[r²SCAN] AsSe3Sn [#186], sheet, 1L: workfunction = 5.14 eV
[r²SCAN+rVV10] BCPdY [#129]: DOS within ~0.4 eV of EF = 0.199 states/eV per atom
[PBEsol] intermetallic Hf2CoSn [#11], (100) surface, film 5.4 angstroms in thickness: workfunction = 4.28 eV
[HSE06] Bi2O3 (bismuth oxide) [#60], neutral point defect He_i, supercell of 40 atoms: theoretical largest eigenvalue gap in the neighborhood of the Fermi level = 3.069 eV, theoretical energy gap between occupied and unoccupied states = 3.069 eV; vs observed: Bi2O3 (phase not stated): band gap 2.8 eV (n-type electrode)
[r²SCAN] MgSTe3Zn3 [#6]: lattice parameter a = 7.339 Å, lattice parameter b = 4.244 Å, length of lattice vector c = 7.409 Å
[HSEsol] intermetallic Pt4Ni5, (100) film, ~8 Å thick ({110} of the parent cubic lattice) (remark: doubtful: the cells may be in different spin or electronic states, so their differences needn't come from the stated change): DOS within ~0.2 eV of EF = 0.258 states/eV per atom, degree of spin polarisation around EF = -18.98 %, largest local magnetic moment (spin contribution) = 1.278 μ_B
[r²SCAN] CoGaMo4SSe7 [#160]: crystal density = 6.477 g/cm3, mean nearest-neighbour distance = 2.343 Å, lattice parameter a = 7.299 Å, length of lattice vector c = 18.29 Å, mean nearest-neighbour distance of S = 2.380 Å, mean nearest-neighbour distance of Se = 2.310 Å
[PBEsol] HfFePd6 [P4/mmm], neutral Fe-on-Pd antisite (next to 4 Hf and 8 Pd), 32-atom cell, from the pure elements: formation enthalpy = 1.39 eV
[PET-OMAD-S (machine-learned potential)] intermetallic Cu3Sn [#194], point defect W_Cu, sublattice concentration 1/18: substitution energy E_sub = 1.83 eV
[PET-OMat-S (machine-learned potential)] Zn5S3Te2 [Cm], neutral Te vacancy (site 2 of 2), 30-atom cell, from the pure elements: formation enthalpy = 2.19 eV
[TASK] ScNiF5 [C2/c] (remark: not the ground state): largest local magnetic moment (spin contribution) = 1.800 μ_B
[PBEsol] La8Sn5P [I-4], neutral Sn interstitial, 28-atom cell: DOS within ~0.4 eV of EF = 0.790 states/eV per atom
[PBEsol] intermetallic Ca4ZnAl [#123], (110) surface, film 5.2 angstroms in thickness (remark: doubtful): DOS within ~0.2 eV of EF = 0.921 states/eV per atom
[HSE06+D3(BJ)] Ga3In3S2Se4 [#156], neutral point defect In_Ga (site 1 of 3), supercell of 36 atoms: theoretical largest eigenvalue gap in the neighborhood of the Fermi level = 0.910 eV, theoretical energy gap between occupied and unoccupied states = 0.910 eV
[PBEsol] Li2Rb2STe3Zn2 [#5] (remark: doubtful: it relaxed to a cell whose proportions differ from the given one's by over 8%): theoretical bandgap = 1.49 eV
[LDA] Co2Al3Si (cobalt aluminum silicide) [#227], neutral point defect C_i, supercell of 24 atoms: DOS within ~0.4 eV of EF = 0.455 states/eV per atom
[PBEsol] Al2CuGaHf3Rh2 [#8], neutral point defect Hf_Rh, supercell of 27 atoms: DOS within ~0.4 eV of EF = 0.483 states/eV per atom
[PBEsol] Co4InO8 [F-43m]: net spin moment = 0.08 μB/atom
[r²SCAN] B2C2HfSr [#164], point defect O_C, sublattice concentration 1/8: substitution energy E_sub = -0.65 eV
[HSE06] LaCuNiGe2 [P4/nmm], (100) surface, 8.4 Å film: workfunction = 3.99 eV
[HSE06] intermetallic Ta2VMo3 [#123]: theoretical bandgap = 0.00 eV
[PBEsol] tetragonal Cr2NiO4, point defect Li_Ni, sublattice concentration 1/4 (remark: doubtful): DOS within ~0.4 eV of EF = 0.473 states/eV per atom, degree of spin polarisation around EF = 98.43 %, net μ_spin per cell = 17 μ_B, largest local magnetic moment (spin contribution) = 2.342 μ_B
[HSE06] Y3Cu3Sb4 [I-43d], S substituting for Sb, 1 in 16: theoretical largest eigenvalue gap in the neighborhood of the Fermi level = 0.636 eV, theoretical energy gap between occupied and unoccupied states = 0.000 eV
[r²SCAN] I2Mg2Se [#164], sheet, 2L: ionization potential (IP) = 6.42 eV
[r²SCAN] Hg5MgSeTe5 [#8]: lattice parameter a = 19.88 Å, lattice parameter b = 4.604 Å, length of lattice vector c = 9.187 Å, angle between the a and c axes of the conventional cell = 103.3 degrees
[r²SCAN+SOC] ScAgGe [P-6m2], (11-20) surface, 10.8 Å film (remark: doubtful: it includes the strain energy of another functional's geometry): surface energy σ = 1.35 J m⁻²
[LDA] ordered Mg0.25Cd0.75O [#65], neutral point defect V_Mg, supercell of 32 atoms: largest local magnetic moment (spin contribution) = 0.000 μ_B
[PBEsol] stannite Ag2CdGeSe4 [I-42m], (100) surface, 8.8 Å film: electron affinity (EA) = 5.00 eV
[LDA] RbNaCdO2 (rubidium sodium cadmium oxide) [#15], (001) surface, film 9.6 angstroms in thickness: theoretical bandgap = 1.13 eV
[r²SCAN] La2PdNi4Sb3 (lanthanum palladium nickel antimonide) [#115]: lattice parameter a = 4.371 Å, length of lattice vector c = 10.16 Å
[r²SCAN+D3(BJ)] tetradymite-type Sb2SeTe2, point defect Ti_Sb, sublattice concentration 1/14 (remark: doubtful: the moment doesn't fit the electron count, so bands are partly filled on this k-mesh): net μ_spin per cell = 0.750 μ_B, largest local magnetic moment (spin contribution) = 0.689 μ_B
[HSE06] MgZnO2 [Pmma], B substituting for Zn (site 1 of 2), 1 in 8: theoretical largest eigenvalue gap in the neighborhood of the Fermi level = 3.473 eV, theoretical energy gap between occupied and unoccupied states = 0.000 eV; vs observed: Mg0.5Zn0.5O (alloy): band gap 4.5 eV (film)